Calculated properties

Within rev-vdW-DF2//r²SCAN+rVV10, the reaction O-Y(C5H5)2* + H2O → O-Y(C5H5)(OH)* + CpH (co-reactant's ligand exchange; following O-H* + YCp3 → O-Y(C5H5)2* + CpH; the grafted Y is bonded to one O and one OH of the surface) on α-cristobalite SiO₂(101) surface with 4.9 single silanol groups/nm² (1.63 nm² cell) (remark: r2SCAN+rVV10 missed its lab check on barriers) is found to have an activation barrier (from the adsorbed state) of 0.85 eV, a transition-state energy (relative to the separated reactants) of -0.08 eV and a reverse barrier (from the adsorbed products) of 0.25 eV.